Ga3AlCa4O10 (#42)
functional: HSE06
calculated band gap: 4.39 eV

MgPbP2 (I-42d)
functional: PBEsol
volume: 26.2 Å³/atom

SnGa2ZnN4 (#82)
functional: PET-OMAD-S (machine-learned potential)
lowest optical phonon at the zone centre (negative if imaginary): 151.5 cm⁻¹

AgK3O2 (#72)
functional: PBEsol
shear modulus (Hill average): 9.43 GPa
Young's modulus (Hill average): 25.84 GPa
Poisson's ratio (Hill average): 0.370
longitudinal speed of sound in a polycrystal: 3.591 km/s
transverse speed of sound in a polycrystal: 1.630 km/s

WCa2SeO8 (#82)
functional: HSE06
remark: doubtful: it includes the strain energy of another functional's geometry
energy of mixing from CaWO4 and CaSeO4 in the I41/a structure: -0.960 meV/atom

CoTa5 (#65)
functional: r²SCAN
net moment: 0.14 μB/atom

TiCrN2 (P4/mmm)
functional: PBEsol+SOC
remark: doubtful: it includes the strain energy of another functional's geometry
energy of mixing from TiN and CrN in the Fm-3m structure: -49.09 meV/atom

Cu2BaO2 (#141)
functional: r²SCAN
energy of formation: -1.50 eV/atom

Sr3CaBr8 (I4/mmm), -1.5% uniaxial strain along [001]
functional: r2SCAN+rVV10
volume: 31.9 Å³/atom

CdAg2SiS3Se (#8)
functional: DSH
calculated band gap: 2.12 eV

CuMn2As2O8 (P-1), on the lattice of CuZn2As2O8
functional: LDA+U
remark: doubtful
largest spin moment on one atom: 4.474 μB

BaCuAg (Amm2)
functional: r2SCAN+rVV10+SOC
remark: doubtful: it includes the strain energy of another functional's geometry
energy of mixing from BaAg2 and BaCu2 in the P6/mmm structure: 16.58 meV/atom

InB3As4 (#115)
functional: TASK
calculated smallest direct gap: 0.574 eV

LiRuF6 (P312), -1.2% biaxial strain in the (0001) plane
functional: DD-RSH-CAM
net moment: 0.38 μB/atom

Sr2SCl2 (#164)
functional: HSE06+D3
remark: without LO-TO splitting
top optical phonon: 236 cm-1

PdSr2 (#139)
functional: rMS-RPBEl
energy of formation: -0.32 eV/atom

FePdNi (I4mm)
functional: HSE06
volume: 13.0 Å³/atom

NiFe2 (#65)
functional: PBEsol
remark: without LO-TO splitting
top optical phonon: 320 cm-1

La2NbAsO8 (I-4m2), +1% biaxial strain in the (100) plane
functional: revM11
calculated smallest direct gap: 11.66 eV

Ga5Mg (#189)
functional: PET-OMat-S (machine-learned potential)
energy of formation: -0.03 eV/atom

Ir2LaB2 (#70)
functional: TM
volume: 15.1 Å³/atom

PbNi5 (#155)
functional: HSE06
remark: doubtful
energy of formation: 0.07 eV/atom

InHg2AgS4 (#121)
functional: SOGGA
volume: 24.4 Å³/atom

Cd5S3SeTe (#160)
functional: PET-OMat-S (machine-learned potential)
elastic constant C44: 13.56 GPa
Poisson's ratio (Hill average): 0.349
longitudinal speed of sound in a polycrystal: 3.660 km/s
transverse speed of sound in a polycrystal: 1.761 km/s
elastic Debye temperature: 192.3 K